PBEsol gives rutile TiO$_2$ with 2 Ti replaced by Sc and 1 oxygen vacancy in a supercell of 8 formula units (lowest arrangement found, (110) film clamped to the lattice of IrO2, space group Imm2, the ideal rutile cell's axes a ≤ b, single domain at 0 K and fixed strain) (remark: the same calculation in r2SCAN+rVV10 missed its lab check; for one orientation of the dopants; r2SCAN+rVV10 missed a lab check of how strain shifts anatase's soft mode; undoped rutile TiO2 comes out much too soft) a polarization induced by 1 MV/cm (normal to the film, in the softer sense) of 1.62 μC/cm² and an energy density stored at 1 MV/cm (normal to the film, in the softer sense) of 0.81 J/cm³.
PBEsol ΔSCF on r²SCAN+rVV10 geometries predicts that a surface Ti atom (bonded to 8 Si, and to N of the adsorbate; 0.2 Å above the adsorbate-free surface's top heavy atom; one of 2 alike) beside intact adsorbed HfCp(NMe2)3 on clean (001)-oriented C54 TiSi$_2$ surface (adsorbed at a surface density of 0.64 × 10¹⁴ per cm²) (remark: its lab check passed, but had no case like this; the thin slab distorts; the surface is metastable, as it has a lower form; partly dissociated, with a bond stretched by over 18%) has a core-level Ti 2p3/2 binding-energy shift (relative to the substrate's own line) of 0.69 eV.
optB88-vdW//rev-vdW-DF2 gives SiI$_3$CH$_2$CHCH$_2$* ⟶ SiI$_2$CH$_2$CHCH$_2$* + I* at the Si-terminated (011) facet of RhSi (MnP structure type, lattice constants b < a < c) (remark: the same calculation in rev-vdW-DF2 missed its lab check) an activation barrier from the adsorbed reactant of 0.92 eV and an energy of the transition state relative to the gas-phase reactant of -0.68 eV.
r²SCAN molecular dynamics predicts that the As knock-on in GaAs (F$\bar{4}$3m) (144-atom simulation box at 0 K, one trajectory at recoil energy 15.7 eV, 4 bonded Ga neighbours, knock-on along [0.17 -1 0.01] at 48° to the direction towards one of them, Ga atom 4.4 Å forward along the recoil axis and 1.6 Å off it) has a potential energy over the perfect crystal's (at 59.62 fs) of 9.65 eV, a potential energy over the perfect crystal's (at 91.76 fs) of 11.38 eV, a potential energy over the perfect crystal's (at 133.45 fs) of 11.94 eV, a potential energy over the perfect crystal's (at 200.95 fs) of 12.20 eV, a potential energy over the perfect crystal's (at 305.5 fs) of 11.49 eV and a potential energy over the perfect crystal's (at 455.5 fs) of 10.92 eV.